Calculated properties

With GGA-PBE, we obtain for LuO6RuSr2 double perovskite a ΔEf of -2.45 eV atom⁻¹.
Calculations on SrCaFeOsO6 (P21) with r2SCAN meta-GGA yield a calculated minimum vertical gap between the valence and conduction bands of 1.06 eV.